Computed values

Task: estimate the r2SCAN+rVV10 result for an Y(0001) coating on fluorite-structured CaF2(110) (remark: this method failed a lab check: a work of adhesion's change between two substrates).
Answer: W_sep 0.850 J/m^2, work of adhesion (lesser of the work of separation and twice the metal surface energy) 0.854 J/m^2 and equilibrium wetting angle θ_eq 107 °

Q: What does r2SCAN+rVV10 give for bilayer V2Te2O7F2?
A: The work of separation W_sep is 0.789 J/m^2, the tangential stiffness is 78.8 GPa/nm and the z_min(upper-layer nuclei) − z_max(lower-layer nuclei) is 0.312 angstrom.

Task: estimate the r2SCAN+rVV10 result for P63mc BeO(10-10) on Fm-3m MgO(100).
Answer: W_sep 0.757 J/m^2, smallest cross-interface atomic separation 1.69 angstrom and interface dipole Δ 0.999 eV

Task: estimate the r2SCAN+rVV10 result for F-43m GaAs(111)B covered by Pnma SnSe(100).
Answer: W_sep 0.705 J/m^2, smallest cross-interface atomic separation 2.35 angstrom and interface dipole Δ -0.534 eV

Task: estimate the r2SCAN+rVV10 result for Fm-3m SrS(100) covered by I4/mmm CaO2(001).
Answer: W_sep 0.475 J/m^2, smallest cross-interface atomic separation 2.58 angstrom and interface dipole Δ -0.163 eV

Task: estimate the r2SCAN+rVV10 result for Fm-3m SrS(100) covered by I4/m Ta4N5(001) (remark: this method failed a lab check: work of separation).
Answer: W_sep 0.803 J/m^2

Q: What does r2SCAN+rVV10 give for Imm2 Cu2SnTe3(010) covered by P-6m2 MoP(10-11)?
A: The W_sep is 1.76 J/m^2, the smallest cross-interface atomic separation is 2.38 angstrom and the contact potential difference Φ(film) − Φ(substrate) is -0.240 eV.

Q: What does r2SCAN+rVV10 give for Pm-3m LaAlO3(110) covered by P2/c InNbO4(110)?
A: The W_sep is 2.18 J/m^2, the smallest cross-interface atomic separation is 1.90 angstrom and the interface dipole Δ is -0.0197 eV.

Q: What does r2SCAN+rVV10 give for C2/m Al2O3(100) covered by F-43m AlAs(100)?
A: The W_sep is 0.758 J/m^2, the smallest cross-interface atomic separation is 1.88 angstrom and the interface dipole Δ is 1.64 eV.

Q: What does r2SCAN+rVV10 give for P4/nmm WO3(001) covered by Fd-3m MgIn2S4(100)?
A: The W_sep is 1.02 J/m^2, the smallest cross-interface atomic separation is 2.00 angstrom and the interface dipole Δ is 0.226 eV.

Task: estimate the r2SCAN+rVV10 result for R-3m Pt3Te4(0001) covered by Im-3m Na(110).
Answer: W_sep 1.13 J/m^2, smallest cross-interface atomic separation 3.00 angstrom and contact potential difference Φ(film) − Φ(substrate) -1.83 eV

Task: estimate the r2SCAN+rVV10 result for Pn-3m Cu2O(111) covered by Fddd Ag2SeO4(001).
Answer: W_sep 1.33 J/m^2, smallest cross-interface atomic separation 1.87 angstrom and interface dipole Δ 0.485 eV

Q: What does r2SCAN+rVV10 give for R-3m MgCN2(01-12) on Pnma Ca2SiO4(110), fit 2?
A: The W_sep is 0.325 J/m^2, the smallest cross-interface atomic separation is 2.63 angstrom and the interface dipole Δ is 0.0877 eV.

Task: estimate the r2SCAN+rVV10 result for Im-3m W(110) covered by Cmcm ScGe(001), fit 2.
Answer: W_sep 3.50 J/m^2, smallest cross-interface atomic separation 2.54 angstrom and contact potential difference Φ(film) − Φ(substrate) -1.16 eV

Task: estimate the r2SCAN+rVV10 result for R-3 Y6WO12(10-11) covered by P6_3/mmc BN(0001).
Answer: W_sep 0.761 J/m^2, smallest cross-interface atomic separation 1.52 angstrom and interface dipole Δ 0.849 eV

Q: What does r2SCAN+rVV10 give for Pm-3m HoTl(110) on Im-3m W(100), fit 4?
A: The W_sep is 3.92 J/m^2, the smallest cross-interface atomic separation is 2.93 angstrom and the contact potential difference Φ(film) − Φ(substrate) is -0.551 eV.